PBEsol run on GaAl2NP2 (P3m1) finished: lattice constant a = 3.600 Å, lattice constant c = 9.016 Å, density = 3.276 g/cm³, mean distance to the nearest neighbour = 2.152 Å